DFT results

Calculations on Cd5ZnS3Se3 in No. 156 ((10-10) biaxial strain, ε = -1.5%) with AM05 yield an average electron effective mass of 0.11 mₑ. With r2SCAN meta-GGA, we obtain for TlLiIrCl6 in No. 149 a DOS within ~0.2 eV of EF of 0.586 states/eV per atom. With DFT (PBEsol), we obtain for Ba2SrY3Ag3Sn3 in No. 44 a DOS within ~0.4 eV of EF of 0.603 states/eV per atom. With DFT (PBEsol), we obtain for ZrCu2Sn in No. 194 a DOS within ~0.2 eV of EF of 0.255 states/eV per atom. Calculations on iron monoaluminide (FeAl) in No. 62 with PBEsol+DMFT yield a long-time d-shell moment in the paramagnet (maximum over sites) of 1.154 μ_B, a largest instantaneous d-shell moment m_inst of 2.011 μ_B and a QP mass enhancement of 2.586. With rev-vdW-DF2, we obtain for VMoS2Se2 in No. 160 ((0001) biaxial strain, ε = -1.6%) a magnetic moment of 0.1 Bohr magnetons per atom. Calculations on Ti5Ta in No. 189 (-2.4% uniaxial deformation along [0001]) with r2SCAN meta-GGA yield a mean transverse normal strain of 0.702 %. With DFT (PBEsol), we obtain for Fe2ZnSi in No. 123 (+4.5% uniaxial deformation along [001]) a magnetic moment of 0.4 Bohr magnetons per atom.